Calculated properties

formula, case, method, remark, "mean ICOHP per H–Ni bond, added H with 3 Ni neighbours [eV]", ICOBI_avg (H–Ni) for added H with 3 H–Ni bonds
initially unpassivated nickel (110) surface with hydrogen adsorbed to an areal density of 5.9 atoms/nm², 0.68 nm² cell, r2SCAN+rVV10, from a provisional projection; its electronic state is in doubt, -1.56, 0.21